Calculated properties

rVV10 predicts that HfMoTe₄ [P2] has a calculated electronic band gap of 0.00 eV.

r2SCAN meta-GGA gives ordered Y₃GeTe₀.₅Se₁.₅ [C2] an enthalpy of formation of -1.75 eV per atom.

PET-OMat-S (machine-learned potential) predicts that CaPd2SiAs [I4mm] has a lowest q = 0 optical phonon frequency ν_opt (minus sign if imaginary) of 90.23 cm-1.

DFT (PBEsol) predicts that MoNiGe₂ [P4mm] has a ρλ along the c-axis of 30.11 10⁻¹⁶ Ω m².

HSE12+SOC gives SrMgAuSiGe [C2221] a volume per atom of 20.9 Å^3/atom.

HSE06 hybrid DFT gives PtAlO₂ [R-3m] a lowest q = 0 optical phonon frequency ν_opt (minus sign if imaginary) of 185.5 cm-1.

r2SCAN meta-GGA predicts that Sc₃Cu₂ [I4/mmm] (pressure: 4 GPa) has an a-axis length of 3.230 Å, a unit-cell parameter c of 17.31 Å, a ρ_calc of 4.819 g cm⁻³, a ⟨dNN⟩ of 2.741 Å and an average first-shell bond length around the Sc site of 3.115 Å.

HISS predicts that CdY2Ag [P4/mmm] (+2.4% biaxial strain in the (001) plane) (remark: doubtful) has an E_strained − E_unstrained of 11.51 meV per atom.

DFT (PBEsol) predicts that Pb₆SeTe₅ [C2/m] (remark: doubtful) has an electron effective mass of 0.12 mₑ.

DFT-LDA gives Ba₂AuAgAs₂ [Amm2] a volume per atom of 25.9 Å^3/atom.

DFT (PBEsol) gives SrSnHgO2Br2 [Cm] a Debye temperature derived from elastic moduli of 190.9 K.

DFT (PBEsol) gives Co₂NiAl₃ [C2/m] ((001)-plane biaxial strain: -1.5%) a volume per atom of 11.6 Å^3/atom.